DFT results

Compound  Case  Method  Remark  Shortest bond from adsorbate O to surface In [Å]  Shortest hydrogen-to-acceptor distance, O-H···O, with the H from the adsorbate [Å]  Largest change in oxygen-hydrogen bond length on adsorption [Å]  Largest change in O–O bond distance upon adsorption [Å]
H2O2 adsorbate on a clean bixbyite In2O3(111) slab  coverage 0.56 per nm², intact  r2SCAN+rVV10  at best metastable, as a reacted form is lower in r2SCAN+rVV10  2.36  1.57  0.064  0.006